Calculated properties

Calculations on InEu2NaS4 (I-42m, No. 121) with r²SCAN+U, with Eu²⁺ and U = 5 eV yield a band gap with the 4f electrons by r2SCAN+U of 1.61 eV.

With r²SCAN+U, with Eu²⁺ and U = 5 eV, we obtain for AlEuLiH6 (F-43m, No. 216) a band gap with the 4f electrons by r2SCAN+U of 2.29 eV.

With r²SCAN+U, with Eu²⁺ and U = 5 eV, we obtain for LiEuF3 (Pm-3m) a band gap with the 4f electrons by r2SCAN+U of 3.50 eV.

Calculations on α-Eu2GeS4 with r²SCAN+U, with Eu²⁺ and U = 5 eV yield a band gap with the 4f electrons by r2SCAN+U of 2.16 eV.

With r²SCAN+U, with Eu²⁺ and U = 5 eV, we obtain for EuH2 (Pnma) a band gap with the 4f electrons by r2SCAN+U of 1.75 eV.

With r²SCAN+U, with Eu²⁺ and U = 5 eV, we obtain for CuPd5Eu2 (P4/mmm, No. 123) a band gap with the 4f electrons by r2SCAN+U of 0.00 eV.

Calculations on KEuPSe4 (P21/m) with r²SCAN+U, with Eu²⁺ and U = 5 eV yield a band gap with the 4f electrons by r2SCAN+U of 1.40 eV.

Calculations on BeEuCl4 (I41/amd, No. 141) with r²SCAN+U, with Eu²⁺ and U = 5 eV yield a band gap with the 4f electrons by r2SCAN+U of 4.80 eV.